We ran r2SCAN+U on the (110) surface of BiMnGeO5 (space group C2/c) (ending in O over GeO, from the bulk band edges) and found that its ionization potential is 6.74 eV. We ran hybrid DFT (HSE06) on the (101) face of La<sub>10</sub>S<sub>19</sub> (space group P4<sub>2</sub>/n) (a half-occupied layer of S termination above LaS, from the bulk band edges) and found that its ionization potential is 5.27 eV. When the (001) face of CrThS<sub>3</sub> (space group Pnma) (S termination above 2 Cr, from the bulk band edges) is calculated with hybrid DFT (HSE06), the ionization potential is 4.71 eV. When the (210) face of RbCrV<sub>2</sub>O<sub>7</sub> (space group P2/c) (2 O termination above O, from the bulk band edges) is calculated with r2SCAN+U, the ionization potential is 6.80 eV. When the (001) face of BaW<sub>2</sub>O<sub>6</sub> (space group C2/m) (a half-occupied layer of Ba termination above 3 O, from the bulk band edges) is calculated with hybrid DFT (HSE06), the ionization potential is 2.20 eV. When the (100) face of Tl<sub>6</sub>SCl<sub>4</sub> (space group P4/mnc) (a half-occupied layer of Tl<sub>2</sub>S termination above Tl, from the bulk band edges) is calculated with r2SCAN+rVV10, the ionization potential is 4.81 eV. We ran hybrid DFT (HSE06) on the (311) face of TiV<sub>2</sub>O<sub>4</sub> (space group Fd-3m) (4 O termination above Ti, 3 V, Ti, 4 O and V, from the bulk band edges) and found that its ionization potential is 4.32 eV. We ran hybrid DFT (HSE06) on the (110) face of ZnSO<sub>4</sub> (space group Cmcm) (O termination above S and 2 O, from the bulk band edges) and found that its ionization potential is 11.19 eV. When the (010) face of CoC<sub>4</sub>N<sub>2</sub>H<sub>4</sub>Cl<sub>2</sub> (space group Cmmm) (2 H termination above Cl, from the bulk band edges) is calculated with r2SCAN+rVV10, the ionization potential is 5.60 eV. We ran DFT (r2SCAN) on the (010) surface of SrAlB3O7 (space group Cmme) (ending in B over O, from the bulk band edges) and found that its ionization potential is 8.56 eV. When the (110) face of Ag<sub>2</sub>Ga<sub>2</sub>Te<sub>3</sub>Se (space group C2) (Se termination above Ga, from the bulk band edges) is calculated with r2SCAN+rVV10, the ionization potential is 5.37 eV. We ran r2SCAN+rVV10 on the (010) face of CuSiF<sub>6</sub>·4H<sub>2</sub>O (space group P2<sub>1</sub>/c) (H termination above H and O, from the bulk band edges) and found that its ionization potential is 6.15 eV. When the (001) face of double perovskite NaNd<sub>2</sub>IrO<sub>6</sub> (2 O termination above NaIr, from the bulk band edges) is calculated with hybrid DFT (HSE06) (remark: 4f levels left out), the ionization potential is 5.79 eV. When the (0001) face of BaGa<sub>2</sub>O<sub>4</sub> (space group P6<sub>3</sub>22) (Ga termination above 3 O, from the bulk band edges) is calculated with DFT (r2SCAN), the ionization potential is 6.70 eV. When the (101) surface of Al2CS (space group I-42d) (ending in half a plane of S over Al, from the bulk band edges) is calculated with hybrid DFT (HSE06), the ionization potential is 6.48 eV. We ran r2SCAN+rVV10 on the (011) surface of C2H8Br3CuNO (space group P-1) (ending in 2 H over 2 H and C, from the bulk band edges) and found that its ionization potential is 5.73 eV. We ran hybrid DFT (HSE06) on the (110) face of K(NH<sub>3</sub>)<sub>2</sub>NH<sub>2</sub> (space group C222<sub>1</sub>) (H termination above H and NH<sub>3</sub>, from the bulk band edges) and found that its ionization potential is 4.68 eV. We ran DFT (r2SCAN) on the (101) face of La<sub>3</sub>Gd<sub>5</sub>O<sub>12</sub> (space group I2<sub>1</sub>2<sub>1</sub>2<sub>1</sub>) (LaO<sub>2</sub> termination above Gd<sub>2</sub>O<sub>2</sub>, from the bulk band edges) and found that its ionization potential is 4.54 eV. We ran DFT (r2SCAN) on the (001) face of Na<sub>2</sub>CrO<sub>4</sub>·4H<sub>2</sub>O (space group P2<sub>1</sub>/c) (a half-occupied layer of Na termination above H, O, O, H, NaOH, O<sub>2</sub>H<sub>2</sub>, OH, H, H, 2 O, Cr, Cr, 2 O, H, H, OH, O<sub>2</sub>H<sub>2</sub>, NaOH, H, O, O, H, 2 Na and H, from the bulk band edges) and found that its ionization potential is 6.59 eV. When the (010) face of BaSi<sub>6</sub>N<sub>8</sub> (space group Imm2) (2 N termination above N, from the bulk band edges) is calculated with hybrid DFT (HSE06), the ionization potential is 6.62 eV. We ran r2SCAN+rVV10 on the (010) face of C<sub>16</sub>H<sub>26</sub>Cu<sub>2</sub>N<sub>4</sub>O<sub>12</sub> (space group P-1) (H (out of H<sub>2</sub>O) termination above 2 H (out of 6 H), C, H (out of H<sub>2</sub>O), H, C, H (out of HO), C and CO<sub>2</sub>, from the bulk band edges) and found that its ionization potential is 4.79 eV. When the (10-11) surface of Sr3Mg2Cu2P4 (space group P-3m1) (ending in Cu over P, Sr, Mg and P, from the bulk band edges) is calculated with hybrid DFT (HSE06), the ionization potential is 3.37 eV. When the (0001) face of InIrSe<sub>3</sub> (space group R-3) (a half-occupied layer of In termination above 3 Se, from the bulk band edges) is calculated with hybrid DFT (HSE06), the ionization potential is 5.17 eV. We ran hybrid DFT (HSE06) on the (100) face of BiNbO<sub>4</sub> (space group C2/c) (a half-occupied layer of Bi termination above O, from the bulk band edges) and found that its ionization potential is 5.19 eV.